First-principles data

Q: What does DFT-PBE give for BaCoSi (space group P2_1/c, No. 14)?
A: The average volume per atom is 25.1 Å³/atom.

Task: estimate the DFT-PBEsol result for Ti2VTa2C5 (space group R-3m, No. 166) (-0.75% equibiaxial strain in (0001)).
Answer: elastic strain energy 2.241 meV per atom and avg. in-plane stress (+ = tension) -4.827 GPa

Q: What does DFT-PBE give for Cu2HgSnO4 (space group I-42m)?
A: The mass density is 7.200 g/cc, the average nearest-neighbor distance is 2.083 Å, the unit-cell parameter a is 5.073 Å, the c-axis length is 9.146 Å and the mean bond length between the O site and its 4 nearest neighbours is 2.135 Å.

Q: What does optB86b-vdW give for ZrSn3S4Se4 (space group P3m1) (+2.4% biaxial strain in the (0001) plane, other dimensions held)?
A: The me* is 0.53 mₑ.

Task: estimate the GW (G0W0@PBE) result for AlBN2 (space group R3m, No. 160) (-1% equibiaxial strain in (0001)).
Answer: calculated lowest direct band-gap energy E_dir 5.474 eV

Q: What does revTPSS give for HoAs (space group Fm-3m) (+3% biaxial strain in the (110) plane, other dimensions held) (remark: not the ground state; doubtful)?
A: The N(E) within ~0.2 eV of EF is 0.522 states/eV per atom and the spin polarisation near the Fermi level is -65.30 %.

Task: estimate the DFT-PBEsol result for Fe7Co4Ni3 (space group P4mm, No. 99).
Answer: formation energy 0.03 eV atom⁻¹

Q: What does DFT-PBEsol give for ordered Zr0.5Ti0.5N (space group P4/mmm, No. 123)?
A: The C13 is 117.0 GPa, the C33 is 609.4 GPa, the C44 is 140.7 GPa, the isotropic Poisson ratio (VRH) is 0.236, the longitudinal acoustic velocity (polycrystalline average) is 8.888 km s⁻¹ and the vt (polycrystal) is 5.223 km s⁻¹.

Task: estimate the DFT-PBEsol result for alpha-NaFeO2-type SrHfN2 (space group R-3m).
Answer: bulk modulus 170 GPa

Q: What does DFT-r2SCAN give for MoVN2 (space group Pmm2, No. 25)?
A: The formation energy is -0.90 eV atom⁻¹.

Task: estimate the PW91 result for ordered CdS0.25Se0.5Te0.25 (space group P3m1, No. 156) (ordering with P3m1 symmetry, 30% of pairs unlike).
Answer: calculated band gap Eg 0.15 eV

Q: What does DFT-PBEsol give for tetragonal ZnF2 (uniaxial [100] strain of +0.8%)?
A: The me* is 0.42 mₑ.